Calculations on MgCu$_{2}$VO$_{4}$ (magnesium copper vanadium oxide) (space group P$\bar{6}$m2) (ε$_{biax}$ = -1.5% in the (0001) plane, all other strains zero) with DFT (PBE) yield a strain energy per atom of 6.426 meV/atom.
Calculations on manganese distannide (space group I4/mcm) (ε$_{biax}$ = -2.25% in the (100) plane, all other strains zero) with LAK yield a density of states within about 0.2 eV of the Fermi energy of 0.400 states/eV per atom, an electron spin polarization in an energy window around E$_{F}$ of -14.36 % and a maximum site-projected spin moment of 2.881 μB. Experimentally, unstrained MnSn2 (tetragonal, I4/mcm) has an ordered moment of 2.3 μB (for Mn, neutron diffraction).
With MACE-MPA-0 (machine-learned potential), we obtain for Cd4CuGaO6 (space group P2/m) a formation energy of -1.13 eV/atom.
Calculations on VSnSe$_{4}$ (vanadium tin selenide) (space group P$\bar{3}$m1) ((0001) in-plane biaxial strain of -2.4%) with PBE+D3(BJ) yield a cell parameter a of 3.561 angstrom, a unit-cell parameter c of 11.95 angstrom, a density of 6.146 g/cm3, an average nearest-neighbor distance ⟨d$_{NN}$⟩ of 2.594 angstrom, a minimum first-shell distance around Se of 2.529 angstrom and a largest Se–ligand distance in the first coordination shell of 2.658 angstrom.
With DFT (PBEsol), we obtain for titanium dioxide-II ((010) in-plane biaxial strain of -0.5%) a largest Ti–ligand distance in the first coordination shell of 2.086 angstrom and a lattice strain Δd/d$_{0}$ of the (010) planes of 0.527 %.
With PET-OMAD-S (machine-learned potential), we obtain for monoclinic tungsten trioxide (space group P2$_{1}$/c) (+1% [100] uniaxial strain) a strain energy per atom of 1.588 meV/atom and a uniaxial stress σ (positive in tension) of 0.671 GPa.
With DFT (r2SCAN), we obtain for Sb$_{2}$FeAlO$_{6}$ (space group C2/m) (remark: doubtful: it includes the strain energy of another functional's geometry) a formation energy of -1.64 eV/atom.
With hybrid DFT (HSE06), we obtain for a two-dimensional (2D) nanosheet of copper(I) chloride an IP of 6.88 eV.
With DFT-LDA, we obtain for ordered InP$_{0.5}$Sb$_{0.5}$ (space group R3m) (under 8 GPa pressure) a cell volume per atom of 26.3 Å³/atom.
Calculations on WN (space group P63mc) with DFT-LDA yield a density of states within about 0.2 eV of the Fermi energy of 0.661 states/eV per atom and a mean Fermi velocity ⟨v$_{F}$⟩ of 4.032 10⁵ m/s.
With HSEsol, we obtain for a two-dimensional (2D) nanosheet of cobalt chloride (+2% in-plane uniaxial strain perpendicular to the shortest lattice vector, other dimensions fixed) a magnetization M of 1.00 Bohr magnetons per atom.
Calculations on ZnHgSeTe (space group Pmm2) (+1.5% biaxial strain in the (001) plane) with DFT (PBE) yield a strain energy per atom of 1.975 meV/atom and a ⟨σ$_{∥}$⟩ (tension positive) of 0.705 GPa.